{"formula": "CoMg2In2", "sg": "P4/mmm", "xc": "WC", "remark": "doubtful: it includes the strain energy of another functional's geometry", "mixing energy relative to CoIn4 and CoMg4 in the Pm-3m structure [meV per atom]": -75.70}